The nearest metal to an H on metal at an O vacancy holding one H (charge +1) in amorphous In-Ga oxide (In:Ga = 1:5) was studied in r²SCAN ΔSCF (remark: not checked against measurements; a learned potential made the glass; some sites aren't minima in HSE06; some sites include a lasting rearrangement of the glass), where its site-to-site variation (1σ) in the Ga 2p core-level shift across the 24 sites where the atom in question is Ga equals 0.34 eV.
Within LAK ΔSCF on r²SCAN geometries, the metal atom (of those within 4 Å) whose 1s level changes most at an O vacancy (charge +2) in amorphous In-Ga-Zn-O (In:Ga:Zn = 1:1:2) (remark: not checked against measurements; a learned potential made the glass; some sites aren't minima in HSE06; most sites include a lasting rearrangement of the glass) is found to have a site-to-site variation (1σ) in the Ga 2p core-level shift across the 6 sites where the atom in question is Ga of 0.27 eV.